Calculated properties

compound  space group  system  functional  E$_{g}$ (HSE06 starting point for G₀W₀) [eV]
MnZrO3  R3c  start: HSE06  DFT (HSE06)  4.58